## FeRu, (110) surface slab, ca. 8 Å thick, outermost ruthenium exchanged for osmium
PBE+rVV10L results
total magnetic moment per atom: 1.2 μ_B/atom

## CoHfSi, (110) surface slab, ~8 Å thick, indexed on the ordered crystal's axes
DFT (PBEsol) results
total magnetic moment per atom: 0.0 μ_B/atom

## AuCoCuIn(110) surface (No. 216), 4.3 Å thick film
PW91 results
remark: doubtful
total magnetic moment per atom: 0.3 μ_B/atom

## vacancy-ordered double perovskite Cs2MoCl6 (Fm-3m)
r2SCAN meta-GGA results
total magnetic moment per atom: 0.2 μ_B/atom